formula, space group, functional, net magnetization [μ_B/atom]
CsTlF4, No. 123, r2SCAN+rVV10, 0.00